DFT results

## Ca4GeSi (space group P4/mmm, tetragonal)
r²SCAN results
elastic shear modulus: 27 GPa
Young's modulus E: 66 GPa

## CaNiGa (space group P4/nmm)
r²SCAN results
elastic shear modulus: 28 GPa
Young's modulus E: 72 GPa

## Co8Ga7Ge5 (cobalt gallium germanide) (space group P1, triclinic)
r²SCAN results
elastic shear modulus: 56 GPa
Young's modulus E: 148 GPa

## intermetallic Co3PtCu2 (space group P-3m1, trigonal)
r²SCAN results
elastic shear modulus: 71 GPa
Young's modulus E: 191 GPa

## intermetallic ThNi3 (space group Immm, orthorhombic)
r2SCAN+rVV10 results
elastic shear modulus: 37 GPa
Young's modulus E: 102 GPa

## TlYO2 (thallium yttrium oxide) (space group R-3m, rhombohedral)
r2SCAN+rVV10 results
elastic shear modulus: 44 GPa
Young's modulus E: 114 GPa

## NaTl5Sr9O12 (space group P31m)
r2SCAN+rVV10 results
elastic shear modulus: 27 GPa
Young's modulus E: 68 GPa

## intermetallic LiRhCdSn (space group F-43m, cubic)
r2SCAN+rVV10 results
elastic shear modulus: 38 GPa
Young's modulus E: 102 GPa

## HfTiN (hafnium titanium nitride) (space group Pmn21, orthorhombic)
r²SCAN results
elastic shear modulus: 115 GPa
Young's modulus E: 290 GPa

## ZrScSi3Cl (space group Cmcm, orthorhombic)
r²SCAN results
elastic shear modulus: 50 GPa
Young's modulus E: 116 GPa

## TiPt5Si (titanium platinum silicide) (space group Cm, monoclinic)
r²SCAN results
elastic shear modulus: 55 GPa
Young's modulus E: 151 GPa

## Li7Cu(SO4)4·4H2O (space group P1, triclinic)
r²SCAN results
elastic shear modulus: 18 GPa
Young's modulus E: 45 GPa

## La6As2PF6 (space group P-31m, trigonal)
r²SCAN results
elastic shear modulus: 40 GPa
Young's modulus E: 104 GPa

## BaThSnO (barium thorium tin oxide) (space group P4/nmm, tetragonal)
r2SCAN+rVV10 results
elastic shear modulus: 30 GPa
Young's modulus E: 76 GPa

## cubic inverse perovskite Sr3GeO
r2SCAN+rVV10 results
elastic shear modulus: 43 GPa
Young's modulus E: 102 GPa

## Hf4ON (space group P21/c, monoclinic)
r²SCAN results
elastic shear modulus: 117 GPa
Young's modulus E: 291 GPa